We ran HSE on Sc on La's site in hexagonal La2O3 [P-3m1] (charge -1, spin 1/2, about Cs symmetry, nucleus: La with 7 O at 2.39 to 2.84 Å, 3.75 Å from the atom with the most spin, mean of 2 alike) (remark: hardly checked against measurements for such a metal; the cell is far too small for this state; the orbital term is left out, and may be large; the isotropic part lacks core polarization) and found that its ¹³⁹La isotropic hyperfine coupling constant is 0.37 MHz and its anisotropic HF constant b of ¹³⁹La (defined by A∥ = a + 2b) is 6.07 MHz. We ran rev-vdW-DF2//r2SCAN+rVV10 on the reaction O-H* + SiH2Cl2 → O-SiH2Cl* + HCl (first ligand exchange) on hydroxylated bixbyite In2O3(111), with 3.4 bridging OH per nm² (1.78 nm² cell) (remark: r2SCAN+rVV10 missed its lab check on barriers; a higher saddle may lie on the way; other bonds change too; the saddle covers only part of the step) and found that its overall Ea (max. rise from any state to a later state, incl. desorption) is 0.94 eV. We ran r2SCAN+rVV10 on the reaction O(g) → O(surface) on bare Ir(111) following oxygen adsorption, 3.9 × 10¹⁴ cm⁻² O added (0.76 nm² cell) (remark: this method missed its lab check) and found that its mean energy of reaction for building up this coverage from zero is -4.76 eV. When Hᵢ in cubic ordered In₀.₂₅Al₀.₇₅As [P-43m] (an ordered alloy) is calculated with HSE, the shortest H–As bond length, q = +1 is 1.52 Å and the shortest H–Al bond length, q = -1 is 1.84 Å. When the aqueous conversion of [CeF4(H2O)3]⁻ (distorted capped trigonal prismatic, doublet) to [CeF4(H2O)]⁻ (trigonal bipyramidal, doublet) (balanced by liquid water) is calculated with LC-ωPBE-D3(BJ)/SMD//B3LYP-D4 with no outer waters (remark: not checked against measurements), the standard-state Gibbs free energy change (25 °C) is -27.8 kJ mol⁻¹. We ran LAK with a full core hole on r2SCAN geometries on an O atom (neighbours Ga at 1.83 Å (which has 5 O), Ga at 1.90 Å (5 O), Zn at 2.18 Å (6 O)) in amorphous gallium zinc oxide with an atomic Ga:Zn ratio of 1:1 (defect-free, quenched sample 4, 1 eV broadening, energy scale calibrated to ZnO's measured peak) (remark: not checked against measurements; a learned potential made the glass) and found that its peak absorption cross section at the oxygen K edge (1st peak out of 2) is 1.22 Mb and its O K-edge XAS peak cross-section (peak 2 of 2) is 0.54 Mb. We ran ωB97M-V//ωB97X-D3(BJ) on the exchange reaction SnH(CH₃)₃(g) + SiH₄(g) → SnH₂(CH₃)₂(g) + SiH₃CH₃(g) (remark: not checked against measurements) and found that its reaction enthalpy ΔHr (298 K) is -17.5 kJ mol⁻¹, its reaction free energy ΔG at 100 °C and 1 bar is -21.9 kJ mol⁻¹, its reaction free energy ΔG at 200 °C and 1 bar is -23.4 kJ mol⁻¹, its reaction free energy ΔG at 300 °C and 1 bar is -25.0 kJ mol⁻¹ and its reaction free energy ΔG at 400 °C and 1 bar is -26.7 kJ mol⁻¹. When the reaction SiH3(NiPr2) → SiH3* + NiPr2* (dissociative adsorption) on bare rutile TiO₂(110) (1.15 nm² cell) is calculated with RPBE//r2SCAN+rVV10 (remark: not checked against measurements; sensitive to the slab's thickness), the adsorption energy before reaction (negative if bound) is 0.31 eV, the E_rxn (product vs. separated reactants) is 0.47 eV and the ΔE_rxn from the separated reactants to the product, at the most favourable site found is 0.26 eV.